Simulation summary

PET-MAD-S 1.6 (machine-learned potential) predicts that the Mo₃Nb₂Ti(010) surface in Amm2, no. 38 (4.6 Å film) has a surface formation energy of 2.5 J/m^2.